Calculated properties

HSE06+D3(BJ) predicts that an O vacancy with added H near the interface of amorphous Al2O3 on monolayer WSe2 (in the amorphous Al2O3, 1.7 Å away from interface 1) (remark: one site in one model; a lower structure may be missing; not checked against measurements) has a binding energy (positive if bound) relative to interstitial H 4.8 Å into the amorphous Al2O3 (Fermi level at the VBM of monolayer WSe2) of 0.30 eV.